Computed values

r2SCAN+rVV10 run on AgIn2SbTe2 (space group Cmc21) finished: electron effective mass = 0.08 mₑ